Simulation summary

Calculations on the etch step Cl2(g) → Cl (on a further Si) + Cl (on a further Si), with the surface's Si-Si parted (the first reaction of Cl2 near the Si-Si back bond of (*Si)SiF3; once the site has reacted with 2 F2) on (2×1) Si(100) with one fluorine atom chemisorbed on each atom of the surface dimers (cell area 1.18 nm²) with r²SCAN+rVV10 yield a Cl-Cl distance at the transition state (a bond that the reaction breaks) of 2.09 Å.